According to PBEsol, arsenic atoms randomly occupying tungsten lattice sites in tungsten (#229) (concentration of 3.0 per 100 host sites) has a minimum interatomic distance r_min for As-As pairs of 2.98 Å, a shortest As–W distance of 2.62 Å and a minimum interatomic distance r_min for W-W pairs of 2.67 Å.